| Crystal | Symmetry | Functional | Bulk modulus [GPa] |
|---|---|---|---|
| Fe2CoNi4 intermetallic | R3m | PET-OMat-S (machine-learned potential) | 168 |
| Ta4CoAl | P4/mcc | EAM (force field) | 152 |